Calculated properties

Within r2SCAN, a Ga atom (bonded to 4 O; 3.44 Å from the defect) at interstitial H (charge -1; as a hydroxyl; nearest metals In at 2.3 Å, Ga at 2.5 Å, In at 2.5 Å, Ga at 2.8 Å and Zn at 3.0 Å) in amorphous InGaZnO<sub>4</sub> generated with a cooling rate of 3 K/ps (remark: such values missed their lab check; a learned potential made the glass; metals trap two of the electrons, and in HSE06 such forms are almost never as stable as charge +1) is found to have a ⁷¹Ga quadrupole coupling C_Q (eQV_zz/h) of 20.4 MHz and an EFG asymmetry parameter η of 0.47.